{"compound": "trigonal TaTi2SiC4", "space_group": "P3m1, trigonal", "system": "at p = 4.5 GPa", "method": "PET-OMat-S (machine-learned potential)", "frequency of the lowest Γ-point optical mode (negative values denote imaginary frequencies) [cm-1]": 91.43}
{"compound": "TlPbTeI", "space_group": "R3m", "method": "DFT (r2SCAN)", "theoretical density [g/cm³]": 7.034, "mean NN distance [Å]": 3.303, "a-axis lattice constant [Å]": 4.644, "c-axis lattice parameter [Å]": 25.26, "avg. NN distance at the I site (6 neighbors) [Å]": 3.537}